Crystal  Symmetry  Theory  Result
Cu2S2SeZr  #12  HSE06, on the structure from r2SCAN  HSE06 electronic dielectric constant 7.81
Sc2BC2  I4/mmm  r2SCAN+rVV10  formation energy -0.7 eV atom⁻¹
GaPSi2  #160  a thermal average over PBEsol's bands (fitted to HSE06's, with spin-orbit coupling)  conductivity effective mass of holes from the HSE06 band structure 0.407 m0
C3Nb4Si  #194  phonons alone in r2SCAN, at 300 K  r2SCAN electron mean free path at 300 K, including any spin-orbit correction 2.8 nm; intrinsic (phonon-limited) resistivity ρ at 300 K 50.48 μΩ-cm